{"compound": "Mg3In2F8", "space_group": "C2/m", "system": "holes", "method": "r2SCAN with spin–orbit coupling", "Seebeck coefficient at 900 K and a carrier concentration of 1e+18 cm⁻³ [μV/K]": 709, "Seebeck coefficient at 900 K and a carrier concentration of 1e+19 cm⁻³ [μV/K]": 511, "Seebeck coefficient at 900 K and a carrier concentration of 1e+20 cm⁻³ [μV/K]": 313, "Seebeck coefficient at 900 K and a carrier concentration of 1e+21 cm⁻³ [μV/K]": 125}
{"compound": "La₂B₄O₉", "space_group": "P1̄", "system": "electron carriers", "method": "r2SCAN with spin–orbit coupling", "remark": "The electrons are so heavy that they may hop rather than move in bands, which the calculation assumes", "Seebeck coefficient at 900 K and a carrier concentration of 1e+18 cm⁻³ [μV/K]": -852, "Seebeck coefficient at 900 K and a carrier concentration of 1e+19 cm⁻³ [μV/K]": -654, "Seebeck coefficient at 900 K and a carrier concentration of 1e+20 cm⁻³ [μV/K]": -455, "Seebeck coefficient at 900 K and a carrier concentration of 1e+21 cm⁻³ [μV/K]": -255}
{"compound": "CsGaHP₃O₁₀", "space_group": "C2", "system": "positive charge carriers (holes)", "method": "HSE06 with spin–orbit coupling", "remark": "The holes are so heavy that they may hop rather than move in bands, which the calculation assumes", "Seebeck coefficient at 900 K and a carrier concentration of 1e+18 cm⁻³ [μV/K]": 833, "Seebeck coefficient at 900 K and a carrier concentration of 1e+19 cm⁻³ [μV/K]": 634, "Seebeck coefficient at 900 K and a carrier concentration of 1e+20 cm⁻³ [μV/K]": 436, "Seebeck coefficient at 900 K and a carrier concentration of 1e+21 cm⁻³ [μV/K]": 237}
{"compound": "TeSe2", "space_group": "R-3m", "system": "electrons", "method": "HSE06 with spin–orbit coupling", "Seebeck coefficient at 900 K and a carrier concentration of 1e+18 cm⁻³ [μV/K]": -71, "Seebeck coefficient at 900 K and a carrier concentration of 1e+19 cm⁻³ [μV/K]": -122, "Seebeck coefficient at 900 K and a carrier concentration of 1e+20 cm⁻³ [μV/K]": -104}
{"compound": "ferroelectric caesium dihydrogen phosphate", "system": "electron carriers", "method": "r2SCAN with spin–orbit coupling", "Seebeck coefficient at 900 K and a carrier concentration of 1e+18 cm⁻³ [μV/K]": -541, "Seebeck coefficient at 900 K and a carrier concentration of 1e+19 cm⁻³ [μV/K]": -344, "Seebeck coefficient at 900 K and a carrier concentration of 1e+20 cm⁻³ [μV/K]": -161}
{"compound": "Zr₂ON₂", "space_group": "P1", "system": "positive charge carriers (holes)", "method": "HSE06 with spin–orbit coupling", "Seebeck coefficient at 900 K and a carrier concentration of 1e+18 cm⁻³ [μV/K]": 716, "Seebeck coefficient at 900 K and a carrier concentration of 1e+19 cm⁻³ [μV/K]": 518, "Seebeck coefficient at 900 K and a carrier concentration of 1e+20 cm⁻³ [μV/K]": 320, "Seebeck coefficient at 900 K and a carrier concentration of 1e+21 cm⁻³ [μV/K]": 127}
{"compound": "KLaPdO3", "space_group": "C2/m", "system": "electrons", "method": "HSE06 with spin–orbit coupling", "Seebeck coefficient at 900 K and a carrier concentration of 1e+18 cm⁻³ [μV/K]": -700, "Seebeck coefficient at 900 K and a carrier concentration of 1e+19 cm⁻³ [μV/K]": -501, "Seebeck coefficient at 900 K and a carrier concentration of 1e+20 cm⁻³ [μV/K]": -304, "Seebeck coefficient at 900 K and a carrier concentration of 1e+21 cm⁻³ [μV/K]": -120}
{"compound": "Ag₂CdGeS₄", "space_group": "I4̄2m", "system": "electron carriers", "method": "HSE06 with spin–orbit coupling", "Seebeck coefficient at 900 K and a carrier concentration of 1e+18 cm⁻³ [μV/K]": -427, "Seebeck coefficient at 900 K and a carrier concentration of 1e+19 cm⁻³ [μV/K]": -236, "Seebeck coefficient at 900 K and a carrier concentration of 1e+20 cm⁻³ [μV/K]": -88}